DFT results

At the r2SCAN meta-GGA level, VMnCoGa (F-43m) shows a B0 of 89 GPa.

At the r2SCAN+rVV10 level, Al2VSe2S2 (P-3m1) shows a B0 of 42 GPa.

At the r2SCAN meta-GGA level, RhIrB2 (P-6m2) shows a B0 of 310 GPa.

According to r2SCAN meta-GGA, Cs2Rb2Mg3Br4Cl6 (Cmce) has a B0 of 18 GPa.

At the r2SCAN meta-GGA level, ordered CsW3Br1.5Cl5.5 (R3) shows a B0 of 6 GPa.

According to r2SCAN meta-GGA, MgGa2GeN4 (Pc) has a B0 of 179 GPa.

According to DFT (PBEsol), BeAlCrSe4 (Imma) has a B0 of 80 GPa.

According to r2SCAN+rVV10, RaPtBi (P-6m2) has a B0 of 56 GPa.

According to r2SCAN meta-GGA, ScCoSi3 (Cmmm) has a B0 of 139 GPa.

According to r2SCAN meta-GGA, LiSc2Ni2CuSn2 (R3m) has a B0 of 110 GPa.

According to r2SCAN+rVV10, BeCl2 (P4_2/nmc) has a B0 of 19 GPa.

According to r2SCAN meta-GGA, V2Mo (P-3m1) (spin-restricted) has a B0 of 219 GPa.

At the r2SCAN meta-GGA level, La4OsCI2 (P-3m1) shows a B0 of 50 GPa.

According to r2SCAN meta-GGA, U2Fe2C3 (C2/m) has a B0 of 137 GPa.

According to r2SCAN+rVV10, LiGaSi2SeS (P-3m1) has a B0 of 45 GPa.

According to r2SCAN meta-GGA, Tb5P2S3 (Immm) has a B0 of 98 GPa.